The (001) surface of ScFe4Si2 (P42/mnm) (3.7 Å film) was studied in HISS (remark: doubtful), where its VBM depth below vacuum equals 4.56 eV.

A Se_S⁰ center (site 1 of 2) in Pb₆S₂SeTe₃ (C2) (supercell size: 36 atoms, reference: pure elements) was studied in PBEsol, where its formation energy E_f equals -0.03 eV.

the cesium scandium cadmium chloride CsScCdCl₆ (P312) was studied in PBEsol (remark: without LO-TO splitting), where its highest-frequency Γ mode without LO–TO splitting equals 308 cm^-1.

Within r²SCAN+rVV10, an Al_Si center in NaInSi₂O₆ pyroxene (1-in-8 replacement) is found to have a theoretical widest band gap in the vicinity of the Fermi level of 3.969 eV and a theoretical energy of the lowest unoccupied state relative to the highest occupied state of 0.452 eV.

A Ge_W center in tungsten boride W₂B (I4/mcm) (1-in-16 replacement) was studied in r2SCAN, where its density of electronic states g(E) within roughly 0.4 eV on either side of the Fermi level equals 0.467 states/eV per atom.

The (110) surface plane of Ca₅S₄Se (C2/m) (7.6-Å-thick slab) was studied in r2SCAN, where its E_vac − E_CBM equals 2.15 eV.

Within r²SCAN+SOC, the (101) surface plane of intermetallic TaAl (I4₁/amd) (10.7-Å-thick slab) is found to have a density of electronic states g(E) within roughly 0.2 eV on either side of the Fermi level of 0.613 states/eV per atom.

Within r²SCAN+rVV10, the (010) surface plane of intermetallic Fe₂PtNi₄ (Cm) (5.1-Å-thick slab) is found to have a density of electronic states g(E) within roughly 0.2 eV on either side of the Fermi level of 0.814 states/eV per atom, a spin polarisation near the Fermi level of -60.26 % and a largest on-site spin moment of 3.396 μB.

A Vac_Ge⁰ center (next to 3 Ge, 2 Si, 2 Ti and 3 V) in Ti₃VGe₄Si₄ (C2) (calculated in a cell of 36 atoms) was studied in PBEsol, where its density of electronic states g(E) within roughly 0.4 eV on either side of the Fermi level equals 0.441 states/eV per atom.

Sc2Hf2Co3 (R-3m) was studied in PET-OMat-S (machine-learned potential), where its lowest optical phonon frequency at Γ (imaginary shown as negative) equals 111.5 cm^-1.

the vanadium platinum sulfide VPtS₄ (C2/m) was studied in HSE06+D3(BJ), where its theoretical energy band gap equals 0.00 eV.

Within EAM (force field), PtNi2Al3 (P-3m1) is found to have a volume per atom of 13.6 Å³ per atom.